Calculated properties

## V2Sn2S3Se5 (Cm)
PET-OMat-S (machine-learned potential) results
remark: doubtful: it includes the strain energy of another functional's geometry
heat of formation: -0.51 eV atom⁻¹

## ordered In0.75Ga0.25Se (P3m1)
LDA results
remark: doubtful: it includes the strain energy of another functional's geometry
heat of formation: -0.48 eV atom⁻¹

## ZrTeS4, neutral Zr-on-Te antisite defect (Zr(Te)) in a sheet, 36-atom supercell
LDA results
electron affinity: 5.24 eV

## MgZnSe2 (Pmn21)
r²SCAN+D3(BJ) results
remark: doubtful: it includes the strain energy of another functional's geometry
heat of formation: -1.13 eV atom⁻¹

## Au2Ag3 (Fdd2), (010) surface, 10.5 Å film
HSEsol results
remark: doubtful: it includes the strain energy of another functional's geometry
γ_surf: 0.98 J/m²

## MoInO4 (Cmmm), (010) slab, 6.8 Å thick
r²SCAN+rVV10 results
E_vac − EF: 5.13 eV

## Ga2SeS (P2/m)
LDA results
hole effective mass (harmonic mean over directions): 0.255 m₀

## ordered W0.8Mo0.2 (I4/m), Pb on the Mo site (Pb(Mo)), 1/5 substitution
HSE06 results
remark: doubtful: it includes the strain energy of another functional's geometry
energy of substitution: 3.35 eV

## SrPdCuGe2 (I-4m2), (100) slab, 6.5 Å thick
r²SCAN+SOC results
E_vac − EF: 3.71 eV

## Zr4CrZn3 (P4/mmm), (110) surface, 11.6 Å film
PBEsol results
γ_surf: 1.88 J/m²

## Hf2CoNi6, thin film exposing the (001) face, ≈12-Å-thick layer with the outermost Ni substituted by Pd, indices in the ordered crystal's lattice basis
TM results
DOS near EF (about ±0.2 eV): 0.876 states/eV per atom
degree of spin polarisation around EF: -22.06 %
maximum atom-resolved spin moment: 1.021 μB

## Hf2Nb2VC5 (R-3m), Mo on the Nb site (Mo(Nb)), 1/8 substitution
r2SCAN results
energy of substitution: 1.42 eV

## Mg2Ga3AlO8 (C2/m), neutral O vacancy defect (Vac(O)) (next to 1 Al, 1 Ga and 2 Mg), 28-site supercell, all Δμ = 0 relative to the elemental phases
PBEsol results
formation enthalpy: 5.09 eV

## Ba2CuGe3 (Fmmm), neutral Ge vacancy defect (Vac(Ge)) (site 2 of 2), 24-atom supercell
PBEsol results
DOS near EF (about ±0.4 eV): 0.467 states/eV per atom

## In3AlP2Sb2 (Amm2), neutral P-on-Sb antisite defect (P(Sb)) (next to 2 Al and 2 In), 32-site supercell, all Δμ = 0 relative to the elemental phases
PBEsol results
formation enthalpy: -0.29 eV

## Ta4AlSi (I422), (100) slab, 6.2 Å thick
HSE06 results
calculated bandgap: 0.00 eV